Calculated properties

Q: What does r2SCAN+rVV10 give for layered hexagonal phase of AlN containing strontium at 8.33% and germanium at 8.33% of the cation sites, constrained to stay flat (zero external stress, random alloy modelled by one Al40Sr4Ge4N48 SQS)?
A: The effective coordination number around Al is 4.3, the average bond distance of Al to its bonded neighbors is 1.955 Å, the effective coordination number around Sr is 5.0, the average bond distance of Sr to its bonded neighbors is 2.309 Å, the effective coordination number around Ge is 4.8 and the average bond distance of Ge to its bonded neighbors is 1.959 Å.

Q: What does r2SCAN+rVV10 give for layered hexagonal (held flat) AlN with Zn on 8.33% of the cation sites and Hf on 8.33% of the cation sites (clamped to the wurtzite phase's (0001) plane at -2% biaxial strain, one quasi-random Al40Zn4Hf4N48 cell)?
A: The effective coordination number around Al is 3.2, the average bond distance of Al to its bonded neighbors is 1.787 Å, the effective coordination number around Zn is 3.1, the average bond distance of Zn to its bonded neighbors is 1.883 Å, the effective coordination number around Hf is 3.9 and the average bond distance of Hf to its bonded neighbors is 1.977 Å.

Q: What does r2SCAN+rVV10 give for layered hexagonal phase of AlN containing zinc at 8.33% and zirconium at 8.33% of the cation sites, constrained to stay flat (lattice-matched in plane to wurtzite (0001), biaxially strained by 0%, one SQS supercell (Al40Zn4Zr4N48))?
A: The effective coordination number around Al is 3.5, the average bond distance of Al to its bonded neighbors is 1.832 Å, the effective coordination number around Zn is 3.4, the average bond distance of Zn to its bonded neighbors is 1.940 Å, the effective coordination number around Zr is 4.1 and the average bond distance of Zr to its bonded neighbors is 2.019 Å.

Q: What does r2SCAN+rVV10 give for layered hexagonal phase of Al0.75Sc0.25N containing calcium at 8.33% and zirconium at 8.33% of the cation sites, constrained to stay flat (zero external stress, random alloy modelled by one Al28Sc12Zr4Ca4N48 SQS)?
A: The effective coordination number around Al is 4.3, the average bond distance of Al to its bonded neighbors is 1.981 Å, the effective coordination number around Zr is 4.7, the average bond distance of Zr to its bonded neighbors is 2.112 Å, the effective coordination number around Sc is 4.8 and the average bond distance of Sc to its bonded neighbors is 2.125 Å.

Task: estimate the r2SCAN+rVV10 result for t-phase HfO2 (space group P42/nmc) with 6.25 cation% Al and 3.12 cation% W (zero external stress, random alloy modelled by one Hf29Al2WO64 SQS) (remark: the tetragonal cell is distorted, and is tetragonal only on average).
Answer: effective coordination number around Al 4.0, average bond distance of Al to its bonded neighbors 1.796 Å, effective coordination number around Hf 6.4, average bond distance of Hf to its bonded neighbors 2.121 Å, effective coordination number around W 5.5 and average bond distance of W to its bonded neighbors 1.926 Å

Task: estimate the r2SCAN+rVV10 result for rock salt Al0.67Sc0.33N with C on 4.17% of the anion sites and O on 4.17% of the anion sites (zero external stress, random alloy modelled by one Al32Sc16C2N44O2 SQS).
Answer: effective coordination number around Al 5.8, average bond distance of Al to its bonded neighbors 2.064 Å, effective coordination number around Sc 5.9, average bond distance of Sc to its bonded neighbors 2.167 Å, effective coordination number around N 5.8 and average bond distance of N to its bonded neighbors 2.094 Å

Q: What does r2SCAN+rVV10 give for antipolar orthorhombic (Pbca) ZrO2 with Al on 12.5% of the cation sites and compensating vacancies on 3.12% of the O sites, with the dopants clustered on neighbouring sites (stress-free, Zr28Al4O62 cell)?
A: The effective coordination number around Al is 5.2, the average bond distance of Al to its bonded neighbors is 1.923 Å, the effective coordination number around Zr is 6.7, the average bond distance of Zr to its bonded neighbors is 2.140 Å, the effective coordination number around O is 3.3 and the average bond distance of O to its bonded neighbors is 2.106 Å.

Task: estimate the r2SCAN+rVV10 result for layered hexagonal phase of AlN containing magnesium at 37.5% and tungsten at 12.5% of the cation sites, constrained to stay flat (zero external stress, random alloy modelled by one Al24Mg18W6N48 SQS).
Answer: effective coordination number around Al 4.3, average bond distance of Al to its bonded neighbors 1.947 Å, effective coordination number around Mg 4.6, average bond distance of Mg to its bonded neighbors 2.091 Å, effective coordination number around W 4.5 and average bond distance of W to its bonded neighbors 1.943 Å

Task: estimate the r2SCAN+rVV10 result for layered hexagonal phase of AlN containing strontium at 4.17% and zirconium at 4.17% of the cation sites, constrained to stay flat (zero external stress, random alloy modelled by one Al44Sr2Zr2N48 SQS).
Answer: effective coordination number around Al 4.5, average bond distance of Al to its bonded neighbors 1.952 Å, effective coordination number around Sr 5.0, average bond distance of Sr to its bonded neighbors 2.306 Å, effective coordination number around Zr 4.8 and average bond distance of Zr to its bonded neighbors 2.105 Å

Q: What does r2SCAN+rVV10 give for sphalerite-type AlN with Li and V occupying 8.33% and 8.33% of the cation sublattice, respectively (zero external stress, random alloy modelled by one Al40Li4V4N48 SQS) (remark: an electronic state is unsure)?
A: The effective coordination number around Al is 3.9, the average bond distance of Al to its bonded neighbors is 1.885 Å, the effective coordination number around V is 3.8, the average bond distance of V to its bonded neighbors is 1.810 Å, the effective coordination number around Li is 3.7 and the average bond distance of Li to its bonded neighbors is 2.012 Å.